Formula; Space group; System; observed; Theory; Remark; Result
Fe₅Mn₅B₄Si₂; Cm; -1% isotropic strain within the (001) plane; -; DFT (PBEsol); -; calculated bandgap 0.00 eV
ZnMgGe₂O₆; R3; +1% isotropic strain within the (0001) plane; -; DFT (PBEsol); -; ε_⊥ (normal to the (0001) plane) -0.630 %
NiPt₂CoSi₄; Pm; +1.5% isotropic strain within the (001) plane; -; r2SCAN meta-GGA; -; density of states within about 0.2 eV of the Fermi energy 0.285 states/eV per atom
MnI2; -; sheet, -1% uniaxial strain along a shortest lattice vector; -; DFT (PBEsol); -; "harmonic mean of the directional hole effective masses 0.539 m_0; maximum spin magnetic moment on a single atom 4.291 Bohr magnetons; E(ε) − E(0) 0.510 meV atom⁻¹; σ_2D (uniaxial, tensile positive) -0.325 N/m"
Hg₂AgAu; Fm3̄m; -; -; MACE-MPA-0 (machine-learned potential); -; lowest zone-centre optic mode frequency (negative when imaginary) 61.69 cm⁻¹
LiAsF₆ (lithium hexafluoroarsenate); R3̄; -; -; r2SCAN meta-GGA; -; E_form -2.49 eV atom⁻¹
Mn₃CaLi₂O₈; R3̄m; -; -; PBE+U; -; magnetic moment per atom 0.64 μB per atom
HfWCr₂N₄; P3m1; -; -; r2SCAN meta-GGA; doubtful; V/N 9.5 A^3/atom
AlInN₂; P3m1; -; -; DFT (PBEsol); -; V/N 12.9 A^3/atom
HgZnS₂; P4̄m2; -; -; DFT (PBE); -; "elastic stiffness constant C13 51.79 GPa; elastic stiffness constant C33 74.79 GPa; elastic stiffness constant C44 22.00 GPa; polycrystalline Poisson's ratio ν (Hill average) 0.369; polycrystalline longitudinal elastic wave velocity v_l 3.737 km s⁻¹; speed of sound (shear waves, polycrystal) 1.705 km s⁻¹"
CSi₁₅; Amm2; -; -; GFN1-xTB (tight binding); without LO-TO splitting; highest Γ-point phonon frequency 523 cm⁻¹
PtCoFe; P3m1; -; -; DFT (PBEsol); -; magnetic moment per atom 1.54 μB per atom
Zn₄CdMg₃Se₈; Pm; -; -; MACE-MPA-0 (machine-learned potential); -; V/N 25.8 A^3/atom
GaBO₂S; Ima2; -; -; HSE06@PBE; -; calculated smallest direct gap 3.382 eV
Cd2Hg2SeTe3; Pm; -; -; SevenNet-0 (machine-learned potential); -; E_form -0.34 eV atom⁻¹
GaInO₃; Cm; -; GaInO3 (β-Ga2O3 type, C2/m): band gap 3.3 eV (approximate); HSE03; -; calculated bandgap 2.53 eV
GaKSSe; -; two-dimensional crystal; -; DFT (PBE); without LO-TO splitting; highest Γ-point phonon frequency 181 cm⁻¹
SnCa₃Se₄; Pmmm; -; -; SCAN; -; harmonic mean of the directional hole effective masses 0.250 m_0
Na₄K₄SiGe₃As₈; C2; -3.6% isotropic strain within the (001) plane; -; DFT (PBE); -; V/N 27.9 A^3/atom
Mn₄Li₁₂SO₁₁; Amm2; +2% isotropic strain within the (010) plane; -; PET-OMat-S (machine-learned potential); not the ground state; "E(ε) − E(0) 4.545 meV atom⁻¹; mean in-plane stress σ_∥ (positive = tensile) 3.118 GPa"
NbTa₂K₃Se₉; P4/mmm; -; -; MACE-MPA-0 (machine-learned potential); without LO-TO splitting; highest Γ-point phonon frequency 188 cm⁻¹
h-scandium nitride; P6₃/mmc; -; ScN (Fm-3m): formation enthalpy -284.5 kJ/mol, or -1.474 eV/atom (single crystal, 298 K); SevenNet-l3i5+D3(BJ) (machine-learned potential); -; E_form -1.92 eV atom⁻¹
TiHfY₂O₇; Cm; -1% isotropic strain within the (010) plane; -; DFT (PBEsol); -; calculated smallest direct gap 4.306 eV
LiNiOF; P4/nmm; -; -; PBE+U; -; E_form -2.18 eV atom⁻¹